crystal; system; functional; remark; result
Al-terminated CsCl-type NiAl(111) with a flat, clean surface; 128 Å² surface cell; PBEsol + Boltzmann transport; the same calculation in r2SCAN missed its lab check on pure metals; "1 - p (0 for a specular surface) 0.765; surface-scattering contribution to the resistivity–thickness product per surface, thick-film limit 11.97 μΩ cm nm; pre-relaxation diffuseness 1 - p of electron scattering (0 if perfectly specular) 0.768; surface-scattering contribution to the resistivity–thickness product per surface, thick-film limit, for fully diffuse scattering (p = 0) 15.65 μΩ cm nm"
CsCl-type RhAl(110) with one surface Al vacancy per cell; surface area per cell: 100 Å²; r2SCAN + Boltzmann transport; "this method missed its lab check on pure metals; a wider cell would probably scatter more"; "1 - p (0 for a specular surface) 0.296; surface-scattering contribution to the resistivity–thickness product per surface, thick-film limit, averaged over current directions 8.39 μΩ cm nm; thickness-normalised excess resistivity Δρ·d for one surface of a thick film, current in the [001] direction 9.42 μΩ cm nm; thickness-normalised excess resistivity Δρ·d for one surface of a thick film, current in the [11̄0] direction 7.40 μΩ cm nm; diffuse scattering cross section per defect 19.5 Å²; Δ(ρd) at 1 defect/nm², relative to the clean surface 5.51 μΩ cm nm"
MnP-type NiSi(010) with a flat, clean surface; primitive surface cell; LAK + Boltzmann transport; the same calculation in r2SCAN missed its lab check on pure metals; "1 - p (0 for a specular surface) 0.379; surface-scattering contribution to the resistivity–thickness product per surface, thick-film limit, averaged over current directions 8.25 μΩ cm nm; thickness-normalised excess resistivity Δρ·d for one surface of a thick film, current in the [100] direction 4.91 μΩ cm nm; thickness-normalised excess resistivity Δρ·d for one surface of a thick film, current in the [001] direction 11.58 μΩ cm nm; pre-relaxation diffuseness 1 - p of electron scattering (0 if perfectly specular) 0.317; surface-scattering contribution to the resistivity–thickness product per surface, thick-film limit, for fully diffuse scattering (p = 0) 21.75 μΩ cm nm"
RhSi(010) surface (MnP prototype) with one hydrogen adatom per simulation cell; surface area per cell: 142 Å²; LAK + Boltzmann transport; the same calculation in r2SCAN missed its lab check on pure metals; "1 - p (0 for a specular surface) 0.733; surface-scattering contribution to the resistivity–thickness product per surface, thick-film limit, averaged over current directions 148.57 μΩ cm nm; thickness-normalised excess resistivity Δρ·d for one surface of a thick film, current in the [100] direction 243.36 μΩ cm nm; thickness-normalised excess resistivity Δρ·d for one surface of a thick film, current in the [001] direction 53.61 μΩ cm nm; diffuse scattering cross section per defect 4.9 Å²; Δ(ρd) at 1 defect/nm², relative to the clean surface 10.01 μΩ cm nm"